Compound, System, Method, Remark, d_min(F_ads–Co_surf) [Å], Length of the longest bond from fluorine to surface cobalt [Å], Height above the topmost non-hydrogen atom of the adsorbate-free surface [Å]
bare Co(0001) slab, "F atom (bonded to 3 Co of the surface; one of 2 alike) of reacted SF6 (split into F4S (on Co) and 2 × F (on Co)), areal coverage of 1.19 per square nanometer", r2SCAN+rVV10, other products may be lower, 2.05, 2.06, 1.5